| Compound | Space group | Case | Functional | Remark | Surface energy [J m-2] |
|---|---|---|---|---|---|
| SrNiSi2 | R3m | (11-20) surface, 7.8 Å film | r2SCAN+rVV10 | - | 1.07 |
| BaCu2S2 | Pnma | (001) surface, 15.3 Å film | DFT-r2SCAN | - | 0.68 |
| ZrNbSi | Pnma | (010) surface, 7.2 Å film | DFT-PBEsol | - | 2.56 |
| tetragonal yttrium bismuth telluride Y4BiTe3(100) | #139 | 15.3 Å slab | DFT (LDA) | doubtful: it includes the strain energy of another functional's geometry | 0.62 |
| cubic Co-Al compound CoAl12(001) | #204 | 11.1 Å slab | DFT-r2SCAN | - | 1.08 |
| orthorhombic Ca-Au-Al compound CaAuAl2(001) | #63 | 3.5 Å slab | TM | doubtful: it includes the strain energy of another functional's geometry | 1.46 |
| tetragonal Ca-Au-Zn compound Ca5AuZn4(110) | #123 | 5.1 Å slab | SG4 | doubtful: it includes the strain energy of another functional's geometry | 0.68 |
| tetragonal ytterbium copper antimonide YbCuSb2(101) | #129 | 11.7 Å slab | DFT-PBEsol | - | 0.81 |
| trigonal lithium rhodium selenide LiRhSe2(10-10) | #164 | 9.8 Å slab | DFT-PBEsol | - | 0.86 |
| tetragonal Sc4PS4(110) | #87 | 17.3 Å slab | vdW-DF2 | doubtful: it includes the strain energy of another functional's geometry | 0.94 |
| Sc3Co2Pd | P4/mmm | (110) surface, 6.7 Å film | DFT-r2SCAN | - | 1.73 |
| β-ZrSi(100) | #63 | 9.3 Å slab | DFT-r2SCAN | - | 2.43 |
| tetragonal calcium iridium silicide CaIr4Si2(001) | #136 | 5.7 Å slab | DFT-r2SCAN | - | 2.26 |
| Hf4RuZn3 | P4/mmm | (110) surface, 6.9 Å film | DFT-PBEsol | - | 1.97 |
| ScAuIn | P-62m | (10-10) surface, 4.4 Å film | DFT-HSE06 | doubtful: it includes the strain energy of another functional's geometry | 1.25 |
| orthorhombic chromium carbide Cr3C2(110) | #63 | 5.3 Å slab | DFT-r2SCAN | - | 2.97 |